Computed values

GFN1-xTB (tight binding) predicts that CoNiSi4 (R-3m) ((0001)-plane biaxial strain: +2%) has a strain energy of 7.086 meV/atom and a mean in-plane stress σ_∥ (positive = tensile) of 3.803 GPa.
r2SCAN+D3(BJ) predicts that Hf2TiS3Se3 (Cm) ((001)-plane biaxial strain: +1.5%) has a strain energy of 4.770 meV/atom and a mean in-plane stress σ_∥ (positive = tensile) of 2.326 GPa.
rigid-ion Morse (force field) gives SnGeO4 (Cmmm) (+0.8% uniaxial strain along [100]) a strain energy of 0.785 meV/atom and a stress along the uniaxial loading direction (positive for tension) of 2.942 GPa.
PET-OMAD-S (machine-learned potential) predicts that CsRbZrCl6 (F-43m) (+1.6% uniaxial strain parallel to [110]) has a strain energy of 0.353 meV/atom and a stress along the uniaxial loading direction (positive for tension) of 0.223 GPa.
PET-OMat-S+D3(BJ) (machine-learned potential) predicts that a 2D slab of Mg2H2O3 (biaxial strain ε_∥ = +1.5%) has a strain energy of 3.178 meV/atom and an average in-plane stress (tensile positive) of 2.690 N/m.
PET-OMat-S (machine-learned potential) gives rhodochrosite (manganous carbonate) ((0001)-plane biaxial strain: -1%) a strain energy of 1.551 meV/atom and a mean in-plane stress σ_∥ (positive = tensile) of -2.262 GPa.
PET-OMat-S (machine-learned potential) predicts that Al2PAs (R3m) ((0001)-plane biaxial strain: -1.2%) has a strain energy of 3.318 meV/atom and a mean in-plane stress σ_∥ (positive = tensile) of -2.052 GPa.
SevenNet-l3i5 (machine-learned potential) predicts that PbSi3C2Ge2 (Cmm2) (-3% uniaxial strain parallel to [001]) (remark: doubtful: it relaxed to a cell whose proportions differ from the given one's by over 8%) has a strain energy of 2.489 meV/atom and a stress along the uniaxial loading direction (positive for tension) of -1.533 GPa.
r²SCAN gives GeSiO4 (I-4) ((110) in-plane biaxial strain of +2.4%, no out-of-plane cell relaxation) a strain energy of 3.700 meV/atom and a mean in-plane stress σ_∥ (positive = tensile) of 1.920 GPa.
PET-OMat-S (machine-learned potential) predicts that wolframite-type scandium orthotantalate (P2/c) ((100)-plane biaxial strain: +1.6%) has a strain energy of 4.368 meV/atom and a mean in-plane stress σ_∥ (positive = tensile) of 3.603 GPa.
MACE-MPA-0+D3(BJ) (machine-learned potential) gives tetragonal CsAuCl3 perovskite (+2.4% [001] uniaxial strain, lateral dimensions fixed) a strain energy of 2.043 meV/atom and a stress along the uniaxial loading direction (positive for tension) of 0.855 GPa.
PET-OMat-S (machine-learned potential) gives Ba2HfTe4 (I4/mmm) ((001)-plane biaxial strain: +0.8%) a strain energy of 1.040 meV/atom and a mean in-plane stress σ_∥ (positive = tensile) of 0.524 GPa.
PET-OMat-S (machine-learned potential) gives Sc2InGa3N6 (Pm) ((010)-plane biaxial strain: -1.5%) a strain energy of 6.343 meV/atom and a mean in-plane stress σ_∥ (positive = tensile) of -6.299 GPa.
PET-OMat-S (machine-learned potential) gives LuAlO3 (Imma) (+3% shear strain between [100] and [010]) a strain energy of 2.938 meV/atom and a stress in shear of 3.078 GPa.
SevenNet-l3i5 (machine-learned potential) gives LaPt5 (P6/mmm) (+3% biaxial strain in the (0001) plane) a strain energy of 25.69 meV/atom and a mean in-plane stress σ_∥ (positive = tensile) of 6.715 GPa.
r²SCAN gives Sr3HfTi2O9 (P4/mmm) (-1.2% uniaxial strain parallel to [001]) a strain energy of 2.000 meV/atom and a stress along the uniaxial loading direction (positive for tension) of -4.112 GPa.